First-principles data

| compound | system | theory | remark | result |
|---|---|---|---|---|
| HCOOH adsorbed on bare anatase TiO2(101) | coverage 0.86 per nm², intact | r²SCAN+rVV10 | - | minimum O-Ti distance between adsorbate O and surface Ti 2.12 Å; shortest H-bond length, O-H···O, measured from the adsorbate's H to the acceptor O 1.51 Å; largest change in oxygen-hydrogen bond length on adsorption 0.059 Å; largest change in carbon-oxygen bond length on adsorption -0.056 Å; largest change in carbon-hydrogen bond length on adsorption -0.002 Å |
| a-HfO2 (6.7 OH/nm²) | reaction Ru(tmm)(CO)3 → Ru(tmm)(CO)2* + CO (Ru(tmm)(CO)3 = tricarbonyl(trimethylenemethane)ruthenium) at a full inhibitor layer of acetylacetone (enol) (bound by Hacac + OH* → C5H7O2* + H2O; 3.3 per nm²), 1.19 nm² surface unit cell | r²SCAN+rVV10 | not checked against measurements; from a constrained structure, not a true saddle; one patch of a glass that a learned potential made | transition-state energy relative to the separated reactants 3.61 eV; surface reaction barrier starting from the adsorbed state 4.15 eV; inhibitor-induced shift in transition-state energy (inhibited minus uninhibited surface, each at its best site) 2.90 eV |
| HF/O-terminated TiN(111), O filling the next N layer, one in three O bearing H | molecularly adsorbed at 1.08 per nm² | r²SCAN+rVV10 | an idealized termination | net Bader charge of the adsorbate -0.05 e; adsorption-induced work function change 0.72 eV |
| aqueous-phase hydrolytic Si–Cl bond scission facilitated by HF in the SiH(SiH3)2–Cl cluster representing a halogen-etched Si surface | 3 additional explicit water molecules, 1 M etchant, associative mechanism | ωB97M-V/SMD//B3LYP-D4 | this method missed its lab check | electronic energy change on forming the reactant complex from the isolated reactants -30.1 kJ mol⁻¹; electronic energy of INT (adduct) relative to infinitely separated reactants -33.1 kJ mol⁻¹; E_el(TS2, Si–Cl breaking and 3 H transfers) − E_el(separated reactants) -19.7 kJ mol⁻¹; electronic energy ΔE of the product complex referenced to the free reactants -42.5 kJ mol⁻¹ |
| underdense amorphous InGaZnO4 of density 5.53 g/cm³ | Ga atom (bonded to 4 O and 1 H; to 4 O without the defect; 1.97 Å from the defect) at interstitial H (charge -1; as H on metal; nearest metals Ga at 1.7 Å, Ga at 2.0 Å, Zn at 2.9 Å, Ga at 2.9 Å and Ga at 3.4 Å) | DFT-r2SCAN | not checked against measurements; a learned potential made the glass; usually not the lowest form at this charge; includes a lasting rearrangement of the glass; without the cell's charged background, about 0.2 eV higher per unit of positive charge; with the core hole its sign may differ | initial-state Ga 1s core-level binding energy shift relative to the Ga average in the defect-free film -0.10 eV; ΔE_B(Ga 1s, initial state) with respect to the same site in the defect-free cell -0.08 eV |
| gas-phase dissociative ionization e⁻ + BBr3(PMe3) → BBr2(PMe3)⁺ + Br + 2 e⁻ | - | B2GP-PLYP-D3(BJ)//ωB97X-D3(BJ) | not checked against measurements | E_th (thermochemical, 0 K) 9.33 eV |
| tetragonal (P42/nmc) HfO2 co-doped with 12.5 at.% La and 12.5 at.% Nb (cation basis) | fully relaxed, single Hf24La4Nb4O64 SQS | r²SCAN+rVV10 | the tetragonal cell is distorted, and is tetragonal only on average | average transverse effective charge Z*_T of La 4.29 e; average transverse effective charge Z*_T of Hf 5.31 e; average transverse effective charge Z*_T of Nb 5.95 e; average transverse effective charge Z*_T of O -2.63 e |
| rock salt AlN with Zn on 16.7% of the cation sites and V on 8.33% of the cation sites | stress-free, one quasi-random Al36Zn8V4N48 cell | DFT (LDA) | not checked against measurements | lattice constant a 4.069 Å |
| e + TeOF4 → O + TeF4+ + 2e (dissociative ionization, gas phase) | - | PBE0-D3(BJ)//ωB97X-D3(BJ) | not checked against measurements | E_th (thermochemical, 0 K) 13.70 eV |
| gaseous SnH3Ph | name: trihydrido(phenyl)tin | CCSD(T)//ωB97X-D3(BJ) | not checked against measurements | vertical ionization energy 9.28 eV; adiabatic ionization energy 8.96 eV |
| clean (110) surface of InP | O atom (bonded to C, and to In of the surface; accepting an H bond from O) of intact adsorbed acetylacetone (enol), surface concentration Γ = 0.68 nm⁻² | HSE06 ΔSCF on r²SCAN+rVV10 geometries | its lab check passed, but had no case like this; less sure, as electrons probably drifted into a level that the hole pulls down | O 1s BE (vs. E_vac of the adsorbate-free surface, one-point calibration to experiment) 537.21 eV |
| gas-phase oxidative addition of SiH4 to [Ir(acac)(cod)] to give [IrH(SiH3)(acac)(cod)] | acac: acetylacetonate, cod: 1,5-cyclooctadiene | transition-state theory with Eckart tunneling on r²SCAN-D4//ωB97X-D3(BJ) | the same calculation in ωB97M-V missed its lab check on rates; may be far slower at low pressure | log10 of the high-pressure-limit rate constant (cm³ molecule⁻¹ s⁻¹) at 100 °C -17.5; log10 of the high-pressure-limit rate constant (cm³ molecule⁻¹ s⁻¹) at 200 °C -16.7; log10 of the high-pressure-limit rate constant (cm³ molecule⁻¹ s⁻¹) at 300 °C -16.2; log10 of the high-pressure-limit rate constant (cm³ molecule⁻¹ s⁻¹) at 400 °C -15.7 |